DFT results

A defect pair of a Sc atom occupying a Zr lattice site and a Cl atom occupying an O lattice site in baddeleyite (zirconium(IV) oxide) (charge -1, spin 1/2, on the O site with 3 Zr at a mean 2.09 Å, about C1 symmetry, nucleus: Zr with 7 O at 2.07 to 2.28 Å, 3.14 Å from the atom with the most spin) was studied in HSE06 hybrid DFT (remark: hardly checked against measurements for such a metal; much of the isotropic part may be the PAW potential's error; the isotropic part is numerically unsure by about 3 MHz; the orbital term is left out, and may be large; the isotropic part lacks core polarization), where its ⁹¹Zr isotropic hyperfine coupling constant equals 33.3 MHz.
Within PBEsol on HSE06 geometries, a defect pair of a Zr atom occupying a Hf lattice site and a Ta atom occupying a Hf lattice site in m-hafnium(IV) oxide (charge 0, spin 1/2, about C1 symmetry, nucleus: Zr with 7 O at 2.04 to 2.28 Å, part of the defect, 3.4 Å from the atom with the most spin) (remark: hardly checked against measurements for such a metal; the isotropic part is numerically unsure by about 3 MHz; the isotropic part lacks core polarization) is found to have a ⁹¹Zr isotropic hyperfine coupling constant of 9.01 MHz.
A defect pair of a Sr atom occupying a Hf lattice site and a C atom occupying an O lattice site in hafnium zirconate (Pc) (polar orthorhombic phase, Hf and Zr in alternate (001) planes, charge +1, spin 1/2, on the O site with 2 Hf and 2 Zr at a mean 2.19 Å, about C1 symmetry, nucleus: Zr with 6 O at 2.03 to 2.31 Å and 1 C at 2.28 Å, 2.28 Å from the atom with the most spin) was studied in r²SCAN on HSE06 geometries (remark: this charge is never the stable one; the isotropic part is numerically unsure by about 3 MHz; the isotropic part lacks core polarization; in a test radical the isotropic part was over 25% off the all-electron value), where its ⁹¹Zr isotropic hyperfine coupling constant equals -21.4 MHz.
Within DD-PBE0 on HSE06 geometries, a defect pair of a Zr atom occupying an Al lattice site and a Ca atom occupying an Al lattice site in sapphire (aluminum(III) oxide) (charge +1, spin 1/2, about C1 symmetry, nucleus: Zr with 6 O at 2.01 to 2.09 Å, part of the defect, 5.37 Å from the atom with the most spin) (remark: the isotropic part is numerically unsure by about 3 MHz; the isotropic part lacks core polarization) is found to have a ⁹¹Zr isotropic hyperfine coupling constant of 0.10 MHz.
Within DD-PBE0 on HSE06 geometries, a defect pair of a vacancy on the O sublattice and a La atom occupying a Zr lattice site in zircon-type ZrSiO4 (charge +2, spin 1/2, about C1 symmetry, nucleus: Zr with 8 O at 2.05 to 2.31 Å, 2.12 Å from the atom with the most spin) (remark: the defect's images may have set the spin's place; the isotropic part is numerically unsure by about 3 MHz; the isotropic part lacks core polarization) is found to have a ⁹¹Zr isotropic hyperfine coupling constant of 10.9 MHz.